tetragonal MgAl<sub>2</sub>Se<sub>4</sub> (#82) / r²SCAN+rVV10 / formation energy -1.15 eV per atom
orthorhombic Cd(IO<sub>3</sub>)<sub>2</sub> (cadmium iodate) (#36) / r²SCAN+rVV10 / density 5.80 g/cm³ / energy above competing phases 43 meV/atom / cohesive energy 2.98 eV/atom; vs lab value: Cd(IO3)2 (phase not stated): density = 6.43 g/cm³ (298 K)
hcp lead, (10-10) surface / DFT-PBE / work function 3.75 eV; vs lab value: Pb (Fm-3m): work function = 4.05 eV (photoelectric)
orthorhombic CsPt<sub>2</sub>Ge<sub>2</sub> (#69), (0 0 1) surface / DFT-PBE / work function 1.14 eV
GaSe:Cd,O ([Cd] = 10^16 cm⁻³, [O] = 10^16 cm⁻³) grown at 900 °C with anion share 1 / r²SCAN / log10 of the holes per cm³ 15.96 / acceptor level 0.124 eV / log10 of the solubility per cm³ 18.03 / supersaturation -0.549 eV
monoclinic Sr<sub>2</sub>Ca(BO<sub>3</sub>)<sub>2</sub> (#12) / an optimally tuned hybrid (PBE-based, with a spin-orbit correction) / calculated excess of the least direct gap over the band gap, by the optimally tuned hybrid 0.00 eV
trigonal LiMgInF<sub>6</sub> (#149) / DFT-r2SCAN / volume 11.2 Å³ per atom
orthorhombic Ir<sub>3</sub>In<sub>2</sub>GaB (#38) / DFT-r2SCAN / formation energy -0.32 eV per atom